Computed values

Formula; Symmetry; System; Theory; Inversion energy by r2SCAN (negative if inverted) [eV]
Bi2SnTe4; R-3m; -; r2SCAN with spin-orbit coupling; -0.14
KCuHfS3; Cmcm; -; r2SCAN with spin-orbit coupling; 1.00
K₂PdI₄; P4/mmm; -; r2SCAN with spin-orbit coupling; 1.07
Cs₂ReBr₆; Fm-3m; spins: c; r2SCAN with spin-orbit coupling; 1.72
Rb₂NiP₂; Cmcm; -; r2SCAN with spin-orbit coupling; 0.97
TlBiSe₂; R-3m; -; r2SCAN with spin-orbit coupling; -0.19